Calculated properties

r2SCAN meta-GGA gives NaGdCl4 in P-1 a volumetric mass density of 3.47 g/cm3, an energy relative to competing phases of -5 meV atom⁻¹ and a cohesive energy of the solid of 4.15 eV atom⁻¹.
r2SCAN meta-GGA gives SrRh in Pnma, #62 a volumetric mass density of 5.77 g/cm3, a cohesive energy of the solid of 3.86 eV atom⁻¹ and a total density of states (TDOS) at EF of 0.51 per eV per atom.
DFT (PBE) predicts that Pb7Te2Cl10 in Pm, #6 has a mean atomic volume of 32 Å³/atom.
HSE06 hybrid DFT gives Rb2LiLuF6 in P63mc a calculated direct band gap of 8.59 eV, a volumetric mass density of 4.66 g/cm3 and an energy relative to competing phases of 29 meV atom⁻¹.